Computed values

crystal	system	functional	remark	result
Pca2_1 HfO2 (100) slab in vacuum (6 cation layers)	polarization along c, HCl adsorbed on both sides, 2 per side per 25 Å² surface cell	HSE06 on r2SCAN+rVV10 geometries	this method missed its lab check; sensitive to the arrangement of H; the k-mesh can miss a band edge	ionization energy from the bulk VBM averaged over both surfaces 9.57 eV
free-standing (110) film of 14 cation layers cut from zinc blende (F-43m) ZnO	pristine surface, indexed using lattice parameters 4.5, 4.5 and 4.5 Å	r2SCAN+rVV10	not checked against measurements; the k-mesh can miss a band edge	ionisation potential averaged over the two faces 6.11 eV; E_vac − E_CBM averaged over both faces 4.91 eV; calculated band gap (counting any surface states) 1.20 eV
vacuum-separated HfO2 (101) slab containing 6 cation planes and constructed from the tetragonal structure (space group P42/nmc)	indexed on a 3.6 × 3.6 × 5.2 Å cell, bare, doped with 1 Y for Hf and 1 interstitial H per 45 Å² cell, dopants in the middle layers	one-shot HSE06 on r2SCAN+rVV10 orbitals and geometries	not checked against measurements; the doped film is only metastable; the k-mesh can miss a band edge	surface ionization potential on the side where the vacuum level lies higher 7.89 eV; depth of the valence band maximum below the lower of the two surface vacuum levels 7.73 eV; electron affinity of the surface with the higher vacuum level 2.08 eV; electron affinity (EA) on the lower-vacuum-level side 1.92 eV; calculated band gap (counting any surface states) 5.80 eV
free-standing Hf0.5Zr0.5O2 slab (parent phase: monoclinic P21/c, orientation: (-111), cation layers: 5)	Hf and Zr occupying alternate planes, 2×1 surface unit cell, adsorbate-free	r2SCAN+rVV10	the same calculation in HSE06 missed its lab check; the k-mesh can miss a band edge	ionization energy from the bulk VBM averaged over both surfaces 7.21 eV
free-standing ZrO2 slab (parent phase: monoclinic P21/c, orientation: (-101), cation layers: 5)	before adsorption	one-shot HSE06 on r2SCAN+rVV10 orbitals and geometries	not checked against measurements; the k-mesh can miss a band edge	ionisation potential averaged over the two faces 7.42 eV; E_vac − E_CBM averaged over both faces 2.00 eV; calculated band gap (counting any surface states) 5.43 eV
free-standing TiO2 in the rutile structure (P42/mnm, (101) slab, thickness = 6 cation layers)	lattice relaxed parallel to the surface, original as-cut areas, both faces bare	one-shot HSE06 on r2SCAN+rVV10 orbitals and geometries	this method missed its lab check; the k-mesh can miss a band edge	ionization energy from the bulk VBM averaged over both surfaces 7.58 eV
a free-standing (100) film of 8 cation layers cut from rock salt (Fm-3m) MgO	2×2 cell, with 4 H2O taken up on each face per 35 Å² cell	r2SCAN+rVV10	the same calculation in HSE06 missed its lab check; sensitive to the arrangement of H; the k-mesh can miss a band edge	ionization energy from the bulk VBM averaged over both surfaces 4.98 eV
free-standing α-Al2O3(01-12) slab (corundum, R-3c) with 8 cation layers	indexed using lattice parameters 4.8, 4.8 and 13.0 Å, applied biaxial strain of +2%, nothing adsorbed	r2SCAN+rVV10	the same calculation in HSE06 missed its lab check; the k-mesh can miss a band edge	ionization energy from the bulk VBM averaged over both surfaces 7.22 eV
free-standing wz-AlN(11-20) (bulk space group P6_3mc, thickness of 10 cation layers)	under +2% biaxial strain, clean surfaces	r2SCAN+rVV10	the same calculation in HSE06 missed its lab check; the k-mesh can miss a band edge	ionization energy from the bulk VBM averaged over both surfaces 6.32 eV